Crystal  Theory  Remark  Step-edge exchange rate per path for adatom descent at 25 °C [s⁻¹]  Step-edge exchange rate per path for adatom descent at 100 °C [s⁻¹]  Step-edge exchange rate per path for adatom descent at 250 °C [s⁻¹]  Step-edge exchange rate per path for adatom descent at 400 °C [s⁻¹]
isolated In adatom at the B-type step (triangular microfacet) on Pd(111)  transition-state theory on r2SCAN+rVV10 with PBEsol's prefactor  this method missed its lab check on barriers; the slab's magnetism may be an artefact; the prefactor is assumed, and may be tenfold off  5.7e+06  6.9e+07  1.2e+09  5.7e+09
single Mo adatom at a densely packed step edge of Ag(100)  transition-state theory on r2SCAN+rVV10  this method missed its lab check on barriers; the adatom is metastable, as it's lower once it enters or rearranges the surface; the prefactor is assumed, and may be tenfold off  99000  3.1e+06  1.5e+08  1.3e+09